r2SCAN meta-GGA run on ZnNi2Y in Pmma, No. 51 finished: electronic density of states near the Fermi level (within about 0.2 eV) = 0.676 states/eV per atom